Calculated properties

Crystal, Space group, Theory, Reflectivity at 589 nm [%], Index of refraction n for 589 nm light, Extinction coefficient at 589 nm, Index of refraction n for 193 nm light, Extinction coefficient at 193 nm
NbHfBa2Se6, "P4/mmm, #123", DFT-PBEsol, 37.10, 2.306, 1.933, 1.632, 1.455